Compound & Case & Functional & Remark & Result \\
\hline
a-InGaZnO$_{4}$ obtained at a quenching rate of 3 K ps⁻¹ & metal with a share of the trapped electrons at interstitial H (charge -1; with two electrons trapped on metals) & LAK ΔSCF on r2SCAN geometries & not checked against measurements; a learned potential made the glass; most sites may ionize in a larger cell; some sites aren't minima in HSE06; most sites include a lasting rearrangement of the glass; most sites are probably less stable than at charge +1 & 1σ width of the In 3d core-level shift (CLS) distribution for the 33 sites where that species is In 0.32 eV \\
amorphous multicomponent oxide with In, Ga and Zn cations in a mole ratio of 2:1:1 & nearest metal to an H on metal at an O vacancy holding one H (charge -1; with two electrons trapped on metals) & r2SCAN ΔSCF & not checked against measurements; a learned potential made the glass; most sites may ionize in a larger cell; some sites include a lasting rearrangement of the glass; most sites are probably less stable than at charge +1 & 1σ width of the In 3d core-level shift (CLS) distribution for the 10 sites where that species is In 0.20 eV; 1σ width of the Zn 2p core-level shift (CLS) distribution for the 13 sites where that species is Zn 0.27 eV \\